Simulation summary

Q: What does PET-MAD-S 1.6 (machine-learned potential) give for trigonal InGaAl4Sb6 (indium gallium aluminum antimonide) in P3m1?
A: The elastic tensor component C44 is 20.65 GPa, the Poisson's ratio (Voigt–Reuss–Hill average) is 0.276, the Vickers hardness predicted by an empirical model is 3.950 GPa, the polycrystalline longitudinal elastic wave velocity vl is 4.251 km s⁻¹, the S-wave velocity of the polycrystalline material is 2.365 km s⁻¹ and the θD^el is 251.6 K.

Q: What does SevenNet-0 (machine-learned potential) give for tetragonal ScTiP2 (scandium titanium phosphide) in P4/mmm?
A: The elastic tensor component C44 is 30.14 GPa, the Poisson's ratio (Voigt–Reuss–Hill average) is 0.318, the polycrystalline longitudinal elastic wave velocity vl is 6.992 km s⁻¹, the S-wave velocity of the polycrystalline material is 3.615 km s⁻¹ and the θD^el is 466.8 K.